First-principles data

According to GGA-PBEsol, Zn2SnSe3S (Cm) has an effective mass of electrons of 0.14 m0.
According to vdW-DF2, TiWSi (I4mm) has a DOS near E_F (about ±0.2 eV) of 0.513 states/eV per atom and a Fermi-surface average of v_F of 3.288 10⁵ m/s.
At the LDA level, Sc2ZnPd (Fm-3m) shows a V/N of 17.0 Å^3/atom.
At the r²SCAN level, HfZr2N3 (P-6m2) shows a DOS near E_F (about ±0.4 eV) of 0.251 states/eV per atom.